First-principles data

[HLE17] rhombohedral BaRa2Al3Si3H3 [No. 146]: onset of strong absorption (10 per μm) = 1.849 eV, reflectance at 589 nm = 39.52 %, refractive index at 589 nm = 4.138, extinction coefficient at 589 nm = 0.984, refractive index at 193 nm = 0.918, extinction coefficient at 193 nm = 1.665
[hybrid DFT (HSE06)] cubic Mg4TeS3O16 [No. 215]: onset of strong absorption (10 per μm) = 6.825 eV, reflectance at 589 nm = 2.439 %, refractive index at 589 nm = 1.370, extinction coefficient at 589 nm = 0.000, refractive index at 193 nm = 1.509, extinction coefficient at 193 nm = 0.001
[hybrid DFT (HSE06)] monoclinic ordered CuAl0.5Ga0.5Br4 [No. 5]: onset of strong absorption (10 per μm) = 4.054 eV, reflectance at 589 nm = 10.84 %, refractive index at 589 nm = 1.982, extinction coefficient at 589 nm = 0.000, refractive index at 193 nm = 2.238, extinction coefficient at 193 nm = 0.600
[DFT-PBEsol] monoclinic Cu4Al2InBS8 [No. 5]: onset of strong absorption (10 per μm) = 2.383 eV, reflectance at 589 nm = 28.60 %, refractive index at 589 nm = 3.283, extinction coefficient at 589 nm = 0.220, refractive index at 193 nm = 2.507, extinction coefficient at 193 nm = 1.966
[hybrid DFT (HSE06)] ZnIn2GeN4 [Fmm2]: onset of strong absorption (10 per μm) = 2.284 eV, reflectance at 589 nm = 22.09 %, refractive index at 589 nm = 2.737, extinction coefficient at 589 nm = 0.295, refractive index at 193 nm = 2.404, extinction coefficient at 193 nm = 0.894
[hybrid DFT (HSE06)] orthorhombic Zr3Pd3GeSi2 [No. 44]: onset of strong absorption (10 per μm) = 1.870 eV, reflectance at 589 nm = 50.85 %, refractive index at 589 nm = 5.636, extinction coefficient at 589 nm = 1.353, refractive index at 193 nm = 2.054, extinction coefficient at 193 nm = 2.561
[DFT (r2SCAN)] kononovite (NaMgSO4F): onset of strong absorption (10 per μm) = 8.679 eV, reflectance at 589 nm = 4.485 %, refractive index at 589 nm = 1.537, extinction coefficient at 589 nm = 0.000, refractive index at 193 nm = 1.667, extinction coefficient at 193 nm = 0.000
[DFT-PBEsol] Na2AgAsS4 [Pmn21]: onset of strong absorption (10 per μm) = 1.975 eV, reflectance at 589 nm = 26.07 %, refractive index at 589 nm = 2.875, refractive index at 193 nm = 2.438, extinction coefficient at 193 nm = 1.344
[DFT-PBEsol] cubic ordered Sc0.25Ga0.75N [No. 215]: onset of strong absorption (10 per μm) = 3.479 eV, reflectance at 589 nm = 21.74 %, refractive index at 589 nm = 2.747, extinction coefficient at 589 nm = 0.000, refractive index at 193 nm = 2.198, extinction coefficient at 193 nm = 2.213
[DFT-PBEsol] rhombohedral ordered MgGa0.5In1.5O4 [No. 160]: onset of strong absorption (10 per μm) = 3.292 eV, reflectance at 589 nm = 14.44 %, refractive index at 589 nm = 2.219, extinction coefficient at 589 nm = 0.110, refractive index at 193 nm = 2.122, extinction coefficient at 193 nm = 0.588
[M11] SnPb5S3Te2Se [Cm]: onset of strong absorption (10 per μm) = 5.883 eV, reflectance at 589 nm = 22.09 %, refractive index at 589 nm = 2.774, extinction coefficient at 589 nm = 0.000, refractive index at 193 nm = 4.762, extinction coefficient at 193 nm = 0.679
[hybrid DFT (HSE06)] tetragonal Lu2NbVO8 [No. 119]: onset of strong absorption (10 per μm) = 5.544 eV, reflectance at 589 nm = 10.92 %, refractive index at 589 nm = 1.987, extinction coefficient at 589 nm = 0.000, refractive index at 193 nm = 2.352, extinction coefficient at 193 nm = 0.398